Q: What does DFT (PBEsol) give for the tantalum aluminum carbide Ta3Al3C5 (space group P6_3/mmc, hexagonal)?
A: The DOS near E_F (about ±0.4 eV) is 0.259 states/eV per atom.

Task: estimate the DFT (PBEsol) result for the thorium molybdenum boride ThMoB4 (space group Cmmm, orthorhombic).
Answer: ΔE_f -0.62 eV atom⁻¹

Q: What does DFT (PBEsol) give for the indium gallium aluminum oxide In2GaAlO6 (space group Cm, monoclinic) (remark: doubtful: the differences between the cells may be largely numerical noise or rounding)?
A: The electron effective mass m* is 0.25 m_e.

Task: estimate the optB88-vdW result for the gold indium iodide AuInI4 (space group R-3m, rhombohedral).
Answer: DOS near E_F (about ±0.4 eV) 0.884 states/eV per atom

Q: What does revTPSS give for CuAu-I-type Ga2SbAs?
A: The atomic volume is 25.8 Å³/atom.

Q: What does PBE+U give for Cr2Te2O9 (space group Fdd2, orthorhombic)?
A: The ΔE_f is -1.58 eV atom⁻¹.

Q: What does CHGNet 0.3.0+D3(BJ) (machine-learned potential) give for the indium aluminum oxide InAlO3 (space group Imma, orthorhombic)?
A: The atomic volume is 10.1 Å³/atom.

Q: What does WC give for InAlAsSb (space group Pm)?
A: The calculated band gap is 0.00 eV.